According to r²SCAN + SOC, hole transport in LaCuMgSe₃ in P2₁/m (remark: The undoped crystal's own electrons and holes change the coefficient by 10 μV/K or more up to 10¹⁸ per cm³ at 900 K, and the second set's often at heavier doping and lower temperature too. Those values hang on the gap, and on giving electrons and holes the same relaxation time. r2SCAN usually makes a gap too narrow. HSE06 gives these bands a gap of 1.49 eV) has a Seebeck coefficient at 900 K and a carrier concentration of 1e+18 cm⁻³ of 442 μV/K, a Seebeck coefficient at 900 K and a carrier concentration of 1e+19 cm⁻³ of 488 μV/K, a Seebeck coefficient at 900 K and a carrier concentration of 1e+20 cm⁻³ of 293 μV/K and a Seebeck coefficient at 900 K and a carrier concentration of 1e+21 cm⁻³ of 105 μV/K.
At the r²SCAN + SOC level, hole transport in LiLa₄CuO₈ in Cmmm (remark: The undoped crystal's own electrons and holes change the coefficient by 10 μV/K or more up to 10¹⁹ per cm³ at 900 K, and the second set's often at heavier doping and lower temperature too. Those values hang on the gap, and on giving electrons and holes the same relaxation time. r2SCAN usually makes a gap too narrow. HSE06 gives these bands a gap of 2.64 eV) shows a Seebeck coefficient at 900 K and a carrier concentration of 1e+18 cm⁻³ of 317 μV/K, a Seebeck coefficient at 900 K and a carrier concentration of 1e+19 cm⁻³ of 555 μV/K, a Seebeck coefficient at 900 K and a carrier concentration of 1e+20 cm⁻³ of 369 μV/K and a Seebeck coefficient at 900 K and a carrier concentration of 1e+21 cm⁻³ of 170 μV/K.
According to r²SCAN + SOC, n-type carriers in NbRhSn half-Heusler (remark: The undoped crystal's own electrons and holes change the coefficient by 10 μV/K or more up to 10¹⁸ per cm³ at 900 K, and the second set's often at heavier doping and lower temperature too. Those values hang on the gap, and on giving electrons and holes the same relaxation time. HSE06 gives these bands a gap of 1.28 eV) has a Seebeck coefficient at 900 K and a carrier concentration of 1e+18 cm⁻³ of -374 μV/K, a Seebeck coefficient at 900 K and a carrier concentration of 1e+19 cm⁻³ of -395 μV/K, a Seebeck coefficient at 900 K and a carrier concentration of 1e+20 cm⁻³ of -216 μV/K and a Seebeck coefficient at 900 K and a carrier concentration of 1e+21 cm⁻³ of -92 μV/K.
According to r²SCAN + SOC, n-type carriers in Sr₂SnSeS₃ in Ama2 has a Seebeck coefficient at 900 K and a carrier concentration of 1e+18 cm⁻³ of -658 μV/K, a Seebeck coefficient at 900 K and a carrier concentration of 1e+19 cm⁻³ of -460 μV/K, a Seebeck coefficient at 900 K and a carrier concentration of 1e+20 cm⁻³ of -270 μV/K and a Seebeck coefficient at 900 K and a carrier concentration of 1e+21 cm⁻³ of -110 μV/K.
At the HSE06 + SOC level, hole transport in Zn₂SnSiN₄ in I4̄ shows a Seebeck coefficient at 900 K and a carrier concentration of 1e+18 cm⁻³ of 858 μV/K, a Seebeck coefficient at 900 K and a carrier concentration of 1e+19 cm⁻³ of 659 μV/K, a Seebeck coefficient at 900 K and a carrier concentration of 1e+20 cm⁻³ of 461 μV/K and a Seebeck coefficient at 900 K and a carrier concentration of 1e+21 cm⁻³ of 266 μV/K.
At the HSE06 + SOC level, holes in RbAsF6 in R-3 (remark: The holes are so heavy that they may hop rather than move in bands, which the calculation assumes) shows a Seebeck coefficient at 900 K and a carrier concentration of 1e+18 cm⁻³ of 942 μV/K, a Seebeck coefficient at 900 K and a carrier concentration of 1e+19 cm⁻³ of 744 μV/K, a Seebeck coefficient at 900 K and a carrier concentration of 1e+20 cm⁻³ of 545 μV/K and a Seebeck coefficient at 900 K and a carrier concentration of 1e+21 cm⁻³ of 346 μV/K.
According to HSE06 + SOC, hole transport in YNbRh₂Sb₂ in Pmn2₁ has a Seebeck coefficient at 900 K and a carrier concentration of 1e+18 cm⁻³ of 616 μV/K, a Seebeck coefficient at 900 K and a carrier concentration of 1e+19 cm⁻³ of 470 μV/K, a Seebeck coefficient at 900 K and a carrier concentration of 1e+20 cm⁻³ of 280 μV/K and a Seebeck coefficient at 900 K and a carrier concentration of 1e+21 cm⁻³ of 138 μV/K.
At the HSE06 + SOC level, n-type carriers in CuGeSiP₃ in Cm shows a Seebeck coefficient at 900 K and a carrier concentration of 1e+18 cm⁻³ of -68 μV/K, a Seebeck coefficient at 900 K and a carrier concentration of 1e+19 cm⁻³ of -184 μV/K, a Seebeck coefficient at 900 K and a carrier concentration of 1e+20 cm⁻³ of -248 μV/K and a Seebeck coefficient at 900 K and a carrier concentration of 1e+21 cm⁻³ of -112 μV/K.
At the r²SCAN + SOC level, hole transport in Cu₂SO₄ (dicopper sulfate) in Fddd shows a Seebeck coefficient at 900 K and a carrier concentration of 1e+18 cm⁻³ of 828 μV/K, a Seebeck coefficient at 900 K and a carrier concentration of 1e+19 cm⁻³ of 634 μV/K, a Seebeck coefficient at 900 K and a carrier concentration of 1e+20 cm⁻³ of 436 μV/K and a Seebeck coefficient at 900 K and a carrier concentration of 1e+21 cm⁻³ of 236 μV/K.
At the HSE06 + SOC level, hole transport in layered perovskite strontium pyroniobate in Cmc2₁ shows a Seebeck coefficient at 900 K and a carrier concentration of 1e+18 cm⁻³ of 809 μV/K, a Seebeck coefficient at 900 K and a carrier concentration of 1e+19 cm⁻³ of 611 μV/K, a Seebeck coefficient at 900 K and a carrier concentration of 1e+20 cm⁻³ of 413 μV/K and a Seebeck coefficient at 900 K and a carrier concentration of 1e+21 cm⁻³ of 220 μV/K.
At the HSE06 + SOC level, holes in Ti3GeO8 in C222 shows a Seebeck coefficient at 900 K and a carrier concentration of 1e+18 cm⁻³ of 870 μV/K, a Seebeck coefficient at 900 K and a carrier concentration of 1e+19 cm⁻³ of 672 μV/K, a Seebeck coefficient at 900 K and a carrier concentration of 1e+20 cm⁻³ of 474 μV/K and a Seebeck coefficient at 900 K and a carrier concentration of 1e+21 cm⁻³ of 280 μV/K.
At the r²SCAN + SOC level, n-type carriers in K₂MgB₄N₄H₂₀ in I4₁/a shows a Seebeck coefficient at 900 K and a carrier concentration of 1e+18 cm⁻³ of -637 μV/K, a Seebeck coefficient at 900 K and a carrier concentration of 1e+19 cm⁻³ of -439 μV/K, a Seebeck coefficient at 900 K and a carrier concentration of 1e+20 cm⁻³ of -244 μV/K and a Seebeck coefficient at 900 K and a carrier concentration of 1e+21 cm⁻³ of -63 μV/K.
According to r²SCAN + SOC, hole transport in Sr(NO₃)₂ (strontium dinitrate) in Pa3̄ (remark: The holes are so heavy that they may hop rather than move in bands, which the calculation assumes) has a Seebeck coefficient at 900 K and a carrier concentration of 1e+18 cm⁻³ of 876 μV/K, a Seebeck coefficient at 900 K and a carrier concentration of 1e+19 cm⁻³ of 678 μV/K, a Seebeck coefficient at 900 K and a carrier concentration of 1e+20 cm⁻³ of 479 μV/K and a Seebeck coefficient at 900 K and a carrier concentration of 1e+21 cm⁻³ of 281 μV/K.
At the HSE06 + SOC level, hole transport in Ba₂Sr₂Bi₂S in I4/mmm shows a Seebeck coefficient at 900 K and a carrier concentration of 1e+18 cm⁻³ of 166 μV/K, a Seebeck coefficient at 900 K and a carrier concentration of 1e+19 cm⁻³ of 362 μV/K, a Seebeck coefficient at 900 K and a carrier concentration of 1e+20 cm⁻³ of 188 μV/K and a Seebeck coefficient at 900 K and a carrier concentration of 1e+21 cm⁻³ of 52 μV/K.
According to r²SCAN + SOC, n-type carriers in SrAlSi₅O₂N₇ in P1 has a Seebeck coefficient at 900 K and a carrier concentration of 1e+18 cm⁻³ of -540 μV/K, a Seebeck coefficient at 900 K and a carrier concentration of 1e+19 cm⁻³ of -344 μV/K and a Seebeck coefficient at 900 K and a carrier concentration of 1e+20 cm⁻³ of -161 μV/K.
At the r²SCAN + SOC level, n-type carriers in Ga₂TiO₅ in P2₁ shows a Seebeck coefficient at 900 K and a carrier concentration of 1e+18 cm⁻³ of -756 μV/K, a Seebeck coefficient at 900 K and a carrier concentration of 1e+19 cm⁻³ of -558 μV/K, a Seebeck coefficient at 900 K and a carrier concentration of 1e+20 cm⁻³ of -360 μV/K and a Seebeck coefficient at 900 K and a carrier concentration of 1e+21 cm⁻³ of -169 μV/K.